Calculated properties

Calculations on H2* dissociation to 2 H* on Mo(321) pre-covered with 7.2 Br atoms/nm² (cell cross-section 1.11 nm^2) with harmonic transition-state theory on r2SCAN+rVV10//rev-vdW-DF2 (remark: the same calculation in rev-vdW-DF2 missed its lab check on clean surfaces' barriers) yield a log10 k_fwd (s⁻¹) at 200 °C of 12.9, a log10 k_fwd (s⁻¹) at 300 °C of 12.9, a log10 k_fwd (s⁻¹) at 400 °C of 12.9, a lg(k_rev/s⁻¹) at 300 °C, site-normalised, unit coverages of 1.4 and a log10 of the reactive uptake coefficient at 300 °C, excluding site blocking by the layer of -0.1.
Calculations on the reaction Ru(CH2CHCHCH2)(PhEt)* + O* → Ru(PhEt)* + CH2CHCHCH2O* on Ru(0001) precovered with 5.0 O per nm² (1.59 nm² cell, PhEt: ethylbenzene) with harmonic transition-state theory on r2SCAN+rVV10//rev-vdW-DF2 (remark: the same calculation in rev-vdW-DF2 missed its lab check on clean surfaces' barriers; a pose with a barely broken bond is lower; an adsorbed state may be short-lived; the barrier may be far too high, as the path may not begin at the reactant's lowest pose; only an estimate, as no saddle converged; may be too fast, as any rise to the separated fragments isn't counted) yield a log10 of the forward rate constant in s⁻¹ at 200 °C, per site at unit coverages of -10.6, a log10 of the forward rate constant in s⁻¹ at 300 °C, per site at unit coverages of -6.3 and a log10 of the forward rate constant in s⁻¹ at 400 °C, per site at unit coverages of -3.3.
With harmonic transition-state theory on optB88-vdW//rev-vdW-DF2, we obtain for Rh(acac)3* → Rh(acac)2* + acac* on B-precovered Rh(211) (11.2 B/nm²) (1.78 nm² cell, acac: acetylacetonate) (remark: the same calculation in rev-vdW-DF2 missed its lab check on clean surfaces' barriers; the surface itself rearranges; DFT didn't follow the whole path; may be too fast, as any rise to the separated fragments isn't counted) a log10 k_fwd (s⁻¹) at 200 °C of 1.3, a log10 k_fwd (s⁻¹) at 300 °C of 3.5 and a log10 k_fwd (s⁻¹) at 400 °C of 5.0.
Calculations on the reaction Ir(CH2CHCHCH2)(Cp)* + O* → Ir(Cp)* + CH2CHCHCH2O* on Ir(211) precovered with 7.7 O per nm² (cell cross-section 1.82 nm^2) with harmonic transition-state theory on rev-vdW-DF2 (remark: this method missed its lab check on clean surfaces' barriers; the barrier may be too high, as the path starts above the reactants' lowest state; the barrier may be too low, as DFT didn't follow the whole path; DFT didn't follow the whole path; may be too fast, as any rise to the separated fragments isn't counted) yield a log10 of the forward rate constant in s⁻¹ at 200 °C, per site at unit coverages of -5.7, a log10 of the forward rate constant in s⁻¹ at 300 °C, per site at unit coverages of -2.2 and a log10 of the forward rate constant in s⁻¹ at 400 °C, per site at unit coverages of 0.2.
Calculations on the decomposition of CH2CHCHC* into CHCHCHC* and H* over the Mo/Si-terminated (110) facet of MoSi2 in its tetragonal phase with harmonic transition-state theory on rev-vdW-DF2 (remark: this method missed its lab check on barriers) yield a log10 k_fwd (s⁻¹) at 200 °C of 7.1, a log10 k_fwd (s⁻¹) at 300 °C of 8.2, a log10 k_fwd (s⁻¹) at 400 °C of 9.0 and a lg(k_rev/s⁻¹) at 300 °C, site-normalised, unit coverages of 8.0.
With harmonic transition-state theory on rev-vdW-DF2, we obtain for the reaction Zr(CH3CH(CH2)CH3)Br3* → Zr(CH3C(CH2)CH3)Br3* + H* on Al-terminated D023-ZrAl3(110) (remark: this method missed its lab check on barriers; the barrier may be too low, as DFT didn't follow the whole path) a log10 k_fwd (s⁻¹) at 200 °C of 8.3, a log10 k_fwd (s⁻¹) at 300 °C of 9.1, a log10 k_fwd (s⁻¹) at 400 °C of 9.7 and a lg(k_rev/s⁻¹) at 300 °C, site-normalised, unit coverages of 8.5.
Calculations on the reaction Ni(acac)* → Ni* + acac* on Ni/Si-terminated NiSi(010) (axes b < a < c) (acac: acetylacetonate) with harmonic transition-state theory on RPBE//rev-vdW-DF2 (remark: the surface itself rearranges; no saddle was found on the path) yield a log10 k_fwd (s⁻¹) at 200 °C of 8.0, a log10 k_fwd (s⁻¹) at 300 °C of 9.2, a log10 k_fwd (s⁻¹) at 400 °C of 10.0 and a lg(k_rev/s⁻¹) at 300 °C, site-normalised, unit coverages of -2.3.
Calculations on Cu(C2H5)* → Cu(C2H4)* + H* on Al/Cu-terminated θ-CuAl2(101) with harmonic transition-state theory on optB88-vdW//rev-vdW-DF2 (remark: the same calculation in rev-vdW-DF2 missed its lab check on barriers) yield a log10 k_fwd (s⁻¹) at 200 °C of 2.7, a log10 k_fwd (s⁻¹) at 300 °C of 4.5, a log10 k_fwd (s⁻¹) at 400 °C of 5.8 and a lg(k_rev/s⁻¹) at 300 °C, site-normalised, unit coverages of 6.5.
Calculations on the dissociation of adsorbed CH2C(CH)CH2 into adsorbed CH2C(C)CH2 and H on the Al/Ru-terminated RuAl(110) surface with harmonic transition-state theory on optB88-vdW//rev-vdW-DF2 (remark: the same calculation in rev-vdW-DF2 missed its lab check on barriers) yield a log10 k_fwd (s⁻¹) at 200 °C of 7.2, a log10 k_fwd (s⁻¹) at 300 °C of 8.2, a log10 k_fwd (s⁻¹) at 400 °C of 9.0 and a lg(k_rev/s⁻¹) at 300 °C, site-normalised, unit coverages of 7.2.
With harmonic transition-state theory on rev-vdW-DF2, we obtain for H–N bond scission of NH* to H* + N* over Pt(111) (remark: this method missed its lab check on barriers) a log10 k_fwd (s⁻¹) at 200 °C of 1.0, a log10 k_fwd (s⁻¹) at 300 °C of 3.2, a log10 k_fwd (s⁻¹) at 400 °C of 4.7 and a lg(k_rev/s⁻¹) at 300 °C, site-normalised, unit coverages of 4.6.
With harmonic transition-state theory on optB88-vdW//rev-vdW-DF2, we obtain for the reaction CHCHNH* → CHCHN* + H* on Co/Si-terminated CoSi2(110) (remark: the same calculation in rev-vdW-DF2 missed its lab check on barriers) a log10 k_fwd (s⁻¹) at 200 °C of -0.5, a log10 k_fwd (s⁻¹) at 300 °C of 1.9, a log10 k_fwd (s⁻¹) at 400 °C of 3.6 and a lg(k_rev/s⁻¹) at 300 °C, site-normalised, unit coverages of 2.5.
With harmonic transition-state theory on r2SCAN+rVV10//rev-vdW-DF2, we obtain for the reaction Ni(iPr-amd)2* → Ni(CH3CH(CH3)NC(CH3)NC(CH3)CH3)(iPr-amd)* + H* on Al/Ni-terminated NiAl(110) precovered with 21.9 Ni per nm² (1.64 nm² cell, iPr-amd: N,N'-diisopropylacetamidinate) (remark: the same calculation in rev-vdW-DF2 missed its lab check on clean surfaces' barriers; may include the slab's own magnetism; the program warned about an electronic state; may be too fast, as any rise to the separated fragments isn't counted) a log10 k_fwd (s⁻¹) at 200 °C of 0.7, a log10 k_fwd (s⁻¹) at 300 °C of 2.8 and a log10 k_fwd (s⁻¹) at 400 °C of 4.3.
Calculations on the reaction Me-amd* → CH3NC(CH3)NCH2* + H* on Al-terminated Ni2Al3(10-11) (Me-amd: N,N'-dimethylacetamidinate) with harmonic transition-state theory on RPBE//rev-vdW-DF2 yield a log10 k_fwd (s⁻¹) at 200 °C of -4.6, a log10 k_fwd (s⁻¹) at 300 °C of -1.8, a log10 k_fwd (s⁻¹) at 400 °C of 0.1 and a lg(k_rev/s⁻¹) at 300 °C, site-normalised, unit coverages of -3.4.
Calculations on Al(acac)I2* → Al(acac)I* + I* on the Al/Ir-terminated IrAl(110) surface (acac: acetylacetonate) with harmonic transition-state theory on optB88-vdW//rev-vdW-DF2 (remark: the same calculation in rev-vdW-DF2 missed its lab check on barriers) yield a log10 k_fwd (s⁻¹) at 200 °C of 11.3, a log10 k_fwd (s⁻¹) at 300 °C of 11.5, a log10 k_fwd (s⁻¹) at 400 °C of 11.7, a lg(k_rev/s⁻¹) at 300 °C, site-normalised, unit coverages of 4.9 and a log10 of the probability of reaction per surface impingement from the gas at 300 °C of 0.0.
Calculations on the reaction AlH2(dmap)* → AlH2* + dmap* on Al/Cu-terminated η2-CuAl(001) (axes b < c < a) (dmap: 1-dimethylamino-2-propoxide) with harmonic transition-state theory on rev-vdW-DF2 (remark: this method missed its lab check on barriers) yield a log10 k_fwd (s⁻¹) at 200 °C of -4.4, a log10 k_fwd (s⁻¹) at 300 °C of -1.1, a log10 k_fwd (s⁻¹) at 400 °C of 1.1, a lg(k_rev/s⁻¹) at 300 °C, site-normalised, unit coverages of 3.3 and a log10 of the probability of reaction per surface impingement from the gas at 300 °C of 0.0.